Simulation summary

We ran r2SCAN on an O atom (bonded to 3 Ga; to 4 Ga without the defect; 1.72 Å from the defect) at an O vacancy (charge +2; the missing O was bonded to 3 Ga; nearest metals Ga at 2.1 Å, Ga at 2.1 Å, Ga at 2.3 Å, Ga at 2.7 Å and Ga at 3.1 Å) in amorphous form of Ga2O3 (remark: not checked against measurements; a learned potential made the glass; without the cell's charged background, about 0.2 eV higher per unit of positive charge; with the core hole its sign may differ) and found that its initial-state O 1s binding-energy shift (relative to its element's mean in the defect-free film) is 0.97 eV and its initial-state O 1s binding-energy shift (relative to the same atom without the defect) is 0.76 eV. When an O atom (neighbours Ga at 1.85 Å (which has 4 O), Ga at 1.93 Å (5 O), Zn at 2.12 Å (4 O), In at 2.25 Å (6 O); 3.6 Å from the defect) at an O vacancy (charge 0; the missing O was bonded to 2 In and 1 Ga; nearest metals In at 1.7 Å, In at 1.8 Å, Ga at 2.2 Å, Ga at 2.9 Å and In at 3.4 Å) in amorphous InGaZnO4 of low density (5.24 g/cm³) is calculated with r2SCAN (remark: not checked against measurements; a learned potential made the glass; with the core hole its sign may differ), the initial-state O 1s binding-energy shift (relative to its element's mean in the defect-free film) is -0.06 eV and the initial-state O 1s binding-energy shift (relative to the same atom without the defect) is -0.61 eV. We ran r2SCAN on an O atom (bonded to 1 In, 2 Ga and 1 Zn; to 1 In and 2 Ga without the defect; 2.07 Å from the defect) at interstitial H (charge -1; as a hydroxyl; nearest metals Zn at 2.3 Å, In at 2.5 Å, Zn at 2.5 Å, In at 2.6 Å and Ga at 2.7 Å) in amorphous In-Ga-Zn oxide (In:Ga:Zn = 2:1:2) (remark: not checked against measurements; a learned potential made the glass; it may ionize in a larger cell; metals trap two of the electrons, and in HSE06 such forms are almost never as stable as charge +1; includes a lasting rearrangement of the glass; without the cell's charged background, about 0.2 eV higher per unit of positive charge; with the core hole its sign may differ) and found that its initial-state O 1s binding-energy shift (relative to its element's mean in the defect-free film) is -0.47 eV and its initial-state O 1s binding-energy shift (relative to the same atom without the defect) is -0.08 eV. When an O atom (bonded to 3 In and 1 Zn; 2.76 Å from the defect) at an O vacancy holding one H (charge +1; as H on metal; the missing O was bonded to 1 In and 3 Zn; nearest metals Zn at 1.7 Å, Zn at 1.9 Å, In at 2.2 Å, Zn at 2.5 Å and Ga at 3.6 Å) in non-crystalline In–Ga–Zn oxide with [In]:[Ga]:[Zn] = 1:1:4 is calculated with r2SCAN (remark: not checked against measurements; a learned potential made the glass; without the cell's charged background, about 0.2 eV higher per unit of positive charge; with the core hole its sign may differ), the initial-state O 1s binding-energy shift (relative to its element's mean in the defect-free film) is 0.35 eV and the initial-state O 1s binding-energy shift (relative to the same atom without the defect) is 0.33 eV.